First-principles data

BaZn5 [Cmcm] / DFT-r2SCAN / phonon energy below which half of the resistivity at 77 K lies 11 meV